Relaxed structures from a DFT study of Sn on Zn's site at the threading edge (a-type) dislocation in ZnO (P63mc)

They can include metastable forms and reference structures, such as a clean host or a free molecule. Learned potentials proposed many of the starting structures, and made any amorphous part.

The defect in the dipole's cell (O340SnZn339, charge +1, net moment 1 μB), relaxed in r2SCAN:
680
Lattice="27.3351 0 0 1.646 28.0585 -0.0001 0 0 10.4225" pbc="T T T"
Zn 19.592 0.203 0.003
Zn 22.975 0.199 0.002
Zn 21.353 14.097 0.006
Zn 22.89 16.883 0.003
Zn 19.917 17.114 0.024
Zn 16.928 17.393 0.004
Zn 21.551 19.944 0.032
Zn 18.636 20.228 0.032
Zn 27.148 20.284 0.009
Zn 2.897 20.443 0.001
Zn 15.59 20.381 0.007
Zn 12.457 20.493 0
Zn 17.667 23.01 0.01
Zn 28.201 23.053 0.001
Zn 14.291 23.178 0.001
Zn 22.924 25.512 0.02
Zn 19.515 25.59 0.012
Zn 26.35 25.606 0.005
Zn 16.08 25.789 0.003
O 3.394 8.8 1.946
O 12.013 8.899 1.939
O 6.248 9.192 1.934
O 9.182 9.269 1.919
O 1.668 11.614 1.948
O 13.743 11.732 1.947
O 4.617 11.929 1.937
O 10.794 12.01 1.932
O 7.688 12.106 1.938
O 3.057 14.708 1.948
O 12.349 14.795 1.948
O 6.123 14.892 1.947
O 9.258 14.919 1.947
O 19.593 0.171 1.994
O 22.975 0.165 1.993
O 16.2 0.285 1.989
O 26.389 0.267 1.985
O 2.511 0.455 1.981
O 12.769 0.485 1.984
O 5.953 0.631 1.984
O 9.35 0.643 1.985
O 17.92 2.933 1.979
O 21.29 2.875 1.98
O 24.667 2.904 1.978
O 0.746 3.019 1.975
O 14.526 3.071 1.977
O 4.201 3.223 1.978
O 11.091 3.287 1.98
O 7.655 3.444 1.992
O 19.638 5.638 1.97
O 22.966 5.615 1.969
O 16.303 5.736 1.967
O 26.313 5.672 1.967
O 2.365 5.819 1.966
O 12.927 5.907 1.965
O 5.818 6.109 1.976
O 9.468 6.212 1.98
O 21.327 8.428 1.962
O 24.515 8.445 1.959
O 18.155 8.515 1.961
O 27.67 8.573 1.954
O 15.036 8.684 1.954
O 19.8 11.321 1.961
O 22.898 11.263 1.959
O 25.984 11.367 1.954
O 16.751 11.515 1.957
O 21.359 14.118 1.961
O 24.416 14.148 1.955
O 18.351 14.344 1.964
O 27.408 14.426 1.954
O 15.348 14.573 1.957
O 22.884 16.901 1.951
O 19.947 17.163 1.983
O 25.821 17.228 1.962
O 16.954 17.413 1.972
O 1.478 17.505 1.961
O 13.925 17.599 1.961
O 4.547 17.681 1.957
O 10.83 17.721 1.957
O 7.684 17.75 1.956
O 21.595 20.072 2.014
O 24.186 20.06 1.984
O 18.684 20.234 1.994
O 27.105 20.289 1.973
O 2.878 20.444 1.966
O 15.611 20.386 1.973
O 6.059 20.526 1.963
O 9.269 20.543 1.963
O 12.464 20.492 1.966
O 21.23 22.774 2.032
O 24.626 22.789 2.007
O 17.686 22.994 2
O 28.183 23.034 1.987
O 4.256 23.193 1.977
O 14.298 23.164 1.983
O 7.614 23.266 1.973
O 10.954 23.256 1.975
O 22.924 25.487 2.018
O 19.53 25.553 2.009
O 26.334 25.562 2
O 2.467 25.769 1.986
O 16.089 25.763 1.993
O 5.901 25.93 1.98
O 12.678 25.928 1.984
O 9.294 25.984 1.98
Sn 22.934 21.653 2.509
Zn 19.59 2.065 2.601
Zn 22.986 2.058 2.601
Zn 16.189 2.179 2.598
Zn 26.401 2.158 2.597
Zn 2.52 2.344 2.594
Zn 12.758 2.378 2.595
Zn 5.974 2.527 2.594
Zn 9.34 2.54 2.595
Zn 17.946 4.812 2.595
Zn 21.296 4.754 2.596
Zn 24.653 4.782 2.595
Zn 0.703 4.896 2.591
Zn 14.576 4.95 2.59
Zn 4.144 5.098 2.591
Zn 11.143 5.166 2.592
Zn 7.655 5.35 2.595
Zn 19.715 7.503 2.599
Zn 22.927 7.481 2.598
Zn 26.132 7.532 2.595
Zn 1.945 7.65 2.591
Zn 16.54 7.591 2.595
Zn 13.44 7.724 2.587
Zn 4.979 7.838 2.588
Zn 10.446 7.911 2.584
Zn 21.331 10.28 2.603
Zn 24.476 10.296 2.6
Zn 18.209 10.367 2.6
Zn 27.582 10.423 2.593
Zn 15.162 10.537 2.59
Zn 3.265 10.65 2.581
Zn 12.158 10.746 2.577
Zn 6.206 11.025 2.595
Zn 9.217 11.092 2.589
Zn 22.9 13.099 2.606
Zn 19.777 13.158 2.606
Zn 26.011 13.205 2.597
Zn 16.758 13.366 2.595
Zn 1.677 13.463 2.586
Zn 13.759 13.585 2.585
Zn 4.656 13.769 2.59
Zn 10.762 13.847 2.589
Zn 7.7 13.94 2.595
Zn 21.326 15.927 2.625
Zn 24.473 15.96 2.61
Zn 18.34 16.185 2.606
Zn 27.437 16.267 2.595
Zn 15.358 16.425 2.597
Zn 3.084 16.554 2.595
Zn 12.332 16.641 2.595
Zn 6.141 16.737 2.596
Zn 9.248 16.764 2.596
Zn 22.89 18.658 2.609
Zn 20.014 18.984 2.632
Zn 25.787 19.041 2.637
Zn 17.066 19.262 2.614
Zn 1.399 19.354 2.603
Zn 4.499 19.535 2.597
Zn 13.996 19.453 2.599
Zn 7.67 19.606 2.595
Zn 10.85 19.576 2.596
Zn 19.292 22.007 2.625
Zn 26.565 22.074 2.613
Zn 15.933 22.229 2.597
Zn 2.604 22.292 2.592
Zn 5.956 22.389 2.592
Zn 9.281 22.407 2.593
Zn 12.599 22.352 2.594
Zn 21.205 24.717 2.637
Zn 24.655 24.731 2.627
Zn 17.746 24.875 2.614
Zn 28.129 24.912 2.608
Zn 14.337 25.041 2.602
Zn 4.228 25.068 2.598
Zn 7.612 25.139 2.597
Zn 10.97 25.129 2.598
Zn 22.929 27.401 2.613
Zn 19.512 27.466 2.607
Zn 26.355 27.472 2.604
Zn 2.476 27.658 2.599
Zn 16.079 27.655 2.602
Zn 5.919 27.817 2.595
Zn 12.668 27.815 2.598
Zn 9.3 27.867 2.598
Zn 7.74 8.358 2.765
O 13.453 7.719 4.55
O 4.978 7.84 4.545
O 10.471 7.904 4.537
O 3.274 10.649 4.548
O 12.155 10.745 4.544
O 6.233 10.967 4.545
O 9.203 11.045 4.536
O 4.673 13.746 4.55
O 10.748 13.827 4.548
O 7.702 13.915 4.549
O 22.868 18.744 4.545
O 19.593 2.071 4.59
O 22.982 2.067 4.589
O 16.194 2.189 4.587
O 26.397 2.178 4.584
O 2.516 2.363 4.583
O 12.761 2.39 4.586
O 5.967 2.528 4.588
O 9.343 2.538 4.589
O 17.952 4.822 4.576
O 21.297 4.766 4.577
O 24.648 4.797 4.575
O 0.697 4.915 4.573
O 14.582 4.961 4.574
O 4.142 5.114 4.578
O 11.139 5.179 4.581
O 7.644 5.309 4.595
O 19.719 7.51 4.566
O 22.925 7.49 4.566
O 26.128 7.541 4.561
O 16.55 7.593 4.56
O 1.942 7.655 4.553
O 7.765 8.039 4.602
O 21.332 10.287 4.566
O 24.478 10.303 4.563
O 18.209 10.366 4.564
O 27.584 10.423 4.557
O 15.158 10.527 4.557
O 22.901 13.11 4.566
O 19.777 13.162 4.568
O 26.013 13.212 4.559
O 16.745 13.351 4.562
O 1.687 13.459 4.554
O 13.747 13.576 4.555
O 21.335 15.949 4.577
O 24.46 15.986 4.563
O 18.319 16.163 4.57
O 27.434 16.269 4.561
O 15.349 16.416 4.568
O 3.088 16.543 4.561
O 12.323 16.63 4.561
O 6.144 16.724 4.558
O 9.243 16.752 4.558
O 19.977 18.942 4.577
O 25.726 19.067 4.584
O 1.375 19.348 4.574
O 17.07 19.254 4.585
O 13.995 19.443 4.574
O 4.49 19.527 4.569
O 7.666 19.601 4.567
O 10.848 19.57 4.569
O 23.061 21.718 4.555
O 19.346 22 4.624
O 26.522 22.087 4.604
O 15.944 22.225 4.596
O 2.594 22.292 4.587
O 5.951 22.392 4.579
O 9.28 22.411 4.578
O 12.602 22.354 4.583
O 21.208 24.63 4.635
O 24.658 24.682 4.621
O 17.76 24.869 4.61
O 28.119 24.918 4.601
O 14.345 25.047 4.593
O 4.22 25.08 4.588
O 10.973 25.138 4.586
O 7.609 25.15 4.584
O 22.927 27.378 4.608
O 19.52 27.463 4.602
O 26.349 27.483 4.597
O 2.47 27.676 4.59
O 16.086 27.664 4.594
O 5.913 27.829 4.587
O 12.672 27.823 4.589
O 9.3 27.876 4.587
Zn 5.853 6.133 5.149
Zn 9.405 6.269 5.136
Zn 19.594 0.2 5.217
Zn 22.974 0.195 5.215
Zn 16.195 0.315 5.21
Zn 26.395 0.303 5.207
Zn 2.516 0.485 5.202
Zn 12.764 0.511 5.203
Zn 5.953 0.645 5.2
Zn 9.35 0.655 5.2
Zn 21.289 2.9 5.204
Zn 24.668 2.929 5.2
Zn 0.75 3.047 5.194
Zn 17.918 2.955 5.201
Zn 14.521 3.094 5.194
Zn 4.206 3.248 5.191
Zn 11.083 3.313 5.189
Zn 7.656 3.429 5.192
Zn 19.635 5.648 5.194
Zn 22.967 5.627 5.194
Zn 16.294 5.742 5.183
Zn 26.318 5.684 5.186
Zn 2.381 5.83 5.171
Zn 12.902 5.913 5.162
Zn 21.327 8.426 5.2
Zn 24.516 8.443 5.198
Zn 18.155 8.507 5.198
Zn 27.671 8.565 5.192
Zn 15.04 8.668 5.19
Zn 3.393 8.793 5.186
Zn 12.03 8.892 5.182
Zn 6.279 9.142 5.203
Zn 9.187 9.232 5.19
Zn 19.793 11.308 5.208
Zn 22.9 11.255 5.209
Zn 25.994 11.358 5.202
Zn 16.739 11.493 5.199
Zn 1.68 11.6 5.191
Zn 13.737 11.717 5.189
Zn 4.638 11.902 5.188
Zn 10.784 11.989 5.186
Zn 7.693 12.086 5.196
Zn 21.354 14.098 5.222
Zn 24.427 14.136 5.213
Zn 18.323 14.307 5.211
Zn 27.431 14.408 5.198
Zn 15.326 14.553 5.198
Zn 3.081 14.687 5.194
Zn 12.331 14.778 5.195
Zn 6.133 14.878 5.197
Zn 9.253 14.906 5.197
Zn 22.892 16.904 5.225
Zn 19.889 17.085 5.237
Zn 25.851 17.204 5.219
Zn 16.922 17.391 5.214
Zn 1.502 17.488 5.208
Zn 13.904 17.585 5.208
Zn 4.561 17.67 5.205
Zn 7.686 17.745 5.203
Zn 10.82 17.713 5.204
Zn 18.632 20.217 5.247
Zn 27.13 20.284 5.234
Zn 2.886 20.44 5.213
Zn 15.584 20.38 5.221
Zn 6.061 20.529 5.207
Zn 9.265 20.546 5.206
Zn 12.454 20.493 5.211
Zn 17.653 23.01 5.242
Zn 28.21 23.055 5.231
Zn 4.262 23.209 5.21
Zn 14.289 23.178 5.215
Zn 7.614 23.28 5.205
Zn 10.951 23.268 5.207
Zn 22.927 25.502 5.239
Zn 19.512 25.593 5.232
Zn 26.356 25.611 5.227
Zn 2.477 25.801 5.212
Zn 16.079 25.789 5.216
Zn 12.674 25.946 5.207
Zn 5.904 25.951 5.205
Zn 9.294 26 5.204
Zn 24.182 20.004 5.28
Zn 21.05 22.798 5.315
Zn 24.779 22.838 5.287
Zn 21.476 19.729 5.43
O 6.248 9.191 7.145
O 9.181 9.268 7.131
O 4.617 11.928 7.148
O 10.793 12.009 7.144
O 7.688 12.105 7.149
O 19.594 0.173 7.206
O 22.973 0.168 7.204
O 16.203 0.284 7.201
O 26.388 0.269 7.197
O 2.51 0.455 7.192
O 12.771 0.484 7.196
O 5.952 0.63 7.195
O 9.351 0.642 7.196
O 17.921 2.933 7.19
O 21.289 2.877 7.191
O 24.666 2.905 7.189
O 0.746 3.02 7.186
O 14.527 3.07 7.188
O 4.201 3.223 7.189
O 11.091 3.286 7.192
O 7.655 3.443 7.204
O 19.638 5.64 7.181
O 22.966 5.617 7.18
O 16.303 5.736 7.179
O 26.313 5.674 7.178
O 2.365 5.82 7.177
O 12.927 5.906 7.176
O 5.818 6.109 7.188
O 9.468 6.211 7.191
O 21.328 8.431 7.173
O 24.515 8.448 7.171
O 18.155 8.516 7.172
O 27.669 8.575 7.165
O 15.036 8.683 7.166
O 3.394 8.8 7.157
O 12.013 8.898 7.15
O 19.8 11.325 7.172
O 22.897 11.269 7.171
O 25.983 11.373 7.166
O 16.75 11.512 7.169
O 1.668 11.614 7.159
O 13.742 11.731 7.158
O 21.359 14.129 7.175
O 24.412 14.161 7.167
O 18.346 14.34 7.177
O 27.41 14.427 7.165
O 15.345 14.57 7.168
O 3.058 14.707 7.159
O 12.347 14.794 7.159
O 6.123 14.891 7.158
O 9.258 14.918 7.158
O 22.881 16.948 7.168
O 19.923 17.154 7.193
O 25.831 17.226 7.177
O 16.945 17.407 7.182
O 1.482 17.504 7.173
O 13.92 17.598 7.173
O 4.55 17.68 7.168
O 10.828 17.721 7.168
O 7.684 17.75 7.167
O 24.18 20.074 7.207
O 18.662 20.226 7.204
O 27.117 20.294 7.189
O 2.879 20.441 7.176
O 15.601 20.385 7.185
O 6.059 20.526 7.173
O 9.267 20.543 7.174
O 12.46 20.493 7.177
O 17.697 22.981 7.222
O 28.177 23.027 7.211
O 4.253 23.19 7.19
O 14.302 23.162 7.196
O 7.614 23.266 7.185
O 10.954 23.256 7.187
O 22.924 25.488 7.227
O 19.534 25.554 7.222
O 26.335 25.572 7.217
O 2.465 25.768 7.199
O 16.094 25.759 7.205
O 5.9 25.929 7.192
O 12.68 25.927 7.195
O 9.294 25.983 7.192
O 21.532 20.028 7.282
O 21.187 22.751 7.272
O 24.68 22.789 7.26
Zn 19.591 2.065 7.813
Zn 22.985 2.059 7.812
Zn 16.19 2.178 7.809
Zn 26.401 2.16 7.808
Zn 2.519 2.343 7.805
Zn 12.759 2.377 7.806
Zn 5.974 2.527 7.805
Zn 9.34 2.54 7.806
Zn 17.947 4.812 7.806
Zn 21.296 4.755 7.808
Zn 24.652 4.783 7.806
Zn 0.702 4.897 7.802
Zn 14.577 4.949 7.801
Zn 4.144 5.098 7.803
Zn 11.143 5.165 7.804
Zn 7.655 5.349 7.806
Zn 19.716 7.504 7.81
Zn 22.927 7.483 7.809
Zn 26.132 7.534 7.806
Zn 16.541 7.592 7.806
Zn 1.944 7.651 7.802
Zn 13.44 7.723 7.799
Zn 4.979 7.838 7.8
Zn 10.445 7.91 7.795
Zn 21.331 10.283 7.814
Zn 24.476 10.3 7.81
Zn 18.211 10.368 7.811
Zn 27.579 10.426 7.804
Zn 15.161 10.536 7.802
Zn 3.265 10.65 7.793
Zn 12.158 10.745 7.788
Zn 6.206 11.025 7.807
Zn 9.217 11.091 7.801
Zn 22.899 13.106 7.817
Zn 19.781 13.163 7.818
Zn 26.006 13.213 7.806
Zn 16.754 13.362 7.808
Zn 1.677 13.463 7.797
Zn 13.756 13.583 7.796
Zn 4.656 13.768 7.801
Zn 10.761 13.846 7.801
Zn 7.7 13.939 7.807
Zn 21.334 15.948 7.825
Zn 24.459 15.981 7.815
Zn 18.328 16.178 7.826
Zn 27.438 16.269 7.81
Zn 15.35 16.422 7.808
Zn 3.086 16.553 7.806
Zn 12.328 16.64 7.806
Zn 6.142 16.736 7.807
Zn 9.247 16.763 7.807
Zn 25.753 19.062 7.813
Zn 17.055 19.258 7.823
Zn 1.394 19.354 7.816
Zn 4.499 19.534 7.807
Zn 13.989 19.452 7.811
Zn 7.669 19.606 7.806
Zn 10.847 19.576 7.807
Zn 22.928 21.657 7.776
Zn 19.357 21.991 7.814
Zn 26.503 22.077 7.8
Zn 15.943 22.225 7.809
Zn 2.595 22.288 7.802
Zn 5.954 22.388 7.803
Zn 9.281 22.407 7.804
Zn 12.601 22.352 7.805
Zn 21.216 24.665 7.829
Zn 24.649 24.69 7.822
Zn 17.755 24.866 7.822
Zn 28.122 24.907 7.816
Zn 14.34 25.039 7.813
Zn 4.226 25.066 7.808
Zn 7.611 25.139 7.808
Zn 10.971 25.129 7.81
Zn 22.928 27.391 7.823
Zn 19.516 27.459 7.82
Zn 26.352 27.473 7.817
Zn 2.474 27.657 7.81
Zn 16.082 27.652 7.813
Zn 5.918 27.816 7.807
Zn 12.669 27.814 7.809
Zn 9.3 27.866 7.81
Zn 22.901 18.729 7.852
Zn 19.985 18.968 7.883
Zn 7.74 8.358 7.977
O 10.472 7.905 9.749
O 9.203 11.045 9.747
O 19.593 2.074 9.801
O 22.983 2.07 9.8
O 16.193 2.191 9.798
O 26.398 2.178 9.796
O 2.516 2.363 9.794
O 12.761 2.39 9.797
O 5.967 2.528 9.8
O 9.343 2.538 9.8
O 17.951 4.823 9.787
O 21.297 4.767 9.788
O 24.649 4.798 9.786
O 0.698 4.915 9.784
O 14.582 4.961 9.785
O 4.142 5.114 9.79
O 11.139 5.179 9.792
O 7.644 5.309 9.807
O 19.719 7.51 9.777
O 22.925 7.49 9.777
O 26.128 7.54 9.772
O 16.549 7.593 9.771
O 1.943 7.655 9.764
O 13.453 7.72 9.761
O 4.979 7.839 9.756
O 7.766 8.039 9.813
O 21.331 10.286 9.777
O 24.477 10.302 9.774
O 18.208 10.366 9.774
O 27.586 10.421 9.767
O 15.16 10.529 9.769
O 3.276 10.647 9.759
O 12.156 10.746 9.755
O 6.234 10.966 9.756
O 22.9 13.107 9.777
O 19.775 13.161 9.778
O 26.017 13.207 9.769
O 16.75 13.357 9.775
O 1.69 13.456 9.765
O 13.749 13.577 9.766
O 4.676 13.745 9.761
O 10.75 13.827 9.759
O 7.703 13.914 9.76
O 21.33 15.942 9.778
O 24.467 15.974 9.771
O 18.339 16.179 9.79
O 27.441 16.263 9.777
O 15.356 16.417 9.78
O 3.094 16.541 9.773
O 12.326 16.63 9.773
O 6.147 16.724 9.77
O 9.246 16.752 9.77
O 22.895 18.715 9.797
O 20.019 18.98 9.837
O 25.762 19.054 9.783
O 1.391 19.346 9.789
O 17.08 19.255 9.798
O 13.999 19.443 9.787
O 4.497 19.526 9.78
O 7.669 19.601 9.779
O 10.851 19.57 9.781
O 19.356 22.003 9.842
O 26.507 22.076 9.826
O 15.946 22.225 9.809
O 2.593 22.291 9.8
O 5.952 22.393 9.79
O 9.281 22.411 9.789
O 12.603 22.354 9.795
O 21.21 24.649 9.844
O 24.647 24.682 9.837
O 17.76 24.874 9.82
O 28.116 24.918 9.812
O 14.345 25.047 9.804
O 4.219 25.081 9.799
O 10.973 25.138 9.797
O 7.609 25.151 9.795
O 22.928 27.386 9.821
O 19.519 27.466 9.816
O 26.348 27.482 9.812
O 2.47 27.676 9.801
O 16.085 27.665 9.805
O 5.913 27.83 9.798
O 12.672 27.823 9.8
O 9.3 27.876 9.798
O 22.93 21.658 9.956
Zn 9.405 6.269 10.347
Zn 16.194 0.316 10.419
Zn 26.395 0.303 10.416
Zn 2.516 0.485 10.412
Zn 12.764 0.511 10.414
Zn 5.953 0.645 10.411
Zn 9.35 0.656 10.411
Zn 21.289 2.901 10.415
Zn 24.669 2.93 10.411
Zn 0.75 3.047 10.405
Zn 17.917 2.956 10.412
Zn 14.52 3.094 10.405
Zn 4.206 3.247 10.402
Zn 11.083 3.313 10.4
Zn 7.656 3.429 10.403
Zn 19.635 5.648 10.405
Zn 22.967 5.627 10.405
Zn 16.293 5.743 10.394
Zn 26.318 5.683 10.398
Zn 2.381 5.829 10.382
Zn 12.902 5.913 10.373
Zn 5.853 6.132 10.36
Zn 21.327 8.425 10.412
Zn 24.516 8.441 10.409
Zn 18.155 8.507 10.409
Zn 27.672 8.563 10.403
Zn 15.04 8.669 10.401
Zn 3.394 8.792 10.398
Zn 12.031 8.893 10.393
Zn 6.28 9.141 10.414
Zn 9.187 9.232 10.401
Zn 19.793 11.307 10.419
Zn 22.9 11.252 10.42
Zn 25.995 11.354 10.413
Zn 16.741 11.497 10.41
Zn 1.681 11.597 10.402
Zn 13.738 11.718 10.401
Zn 4.639 11.901 10.399
Zn 10.784 11.989 10.397
Zn 7.693 12.085 10.407
Zn 24.43 14.128 10.421
Zn 18.329 14.318 10.42
Zn 27.433 14.402 10.409
Zn 15.328 14.554 10.41
Zn 3.083 14.686 10.405
Zn 12.332 14.778 10.407
Zn 6.135 14.878 10.409
Zn 9.254 14.906 10.409
Zn 25.852 17.195 10.42
Zn 1.506 17.485 10.418
Zn 13.908 17.584 10.419
Zn 4.564 17.67 10.416
Zn 7.688 17.745 10.415
Zn 10.822 17.713 10.416
Zn 24.223 19.992 10.417
Zn 6.065 20.53 10.418
Zn 9.268 20.546 10.418
Zn 21.117 22.784 10.397
Zn 24.738 22.816 10.384
Zn 4.261 23.21 10.418
Zn 7.615 23.28 10.416
Zn 10.952 23.268 10.417
Zn 2.475 25.8 10.421
Zn 12.674 25.946 10.418
Zn 5.904 25.951 10.415
Zn 9.294 26.001 10.415
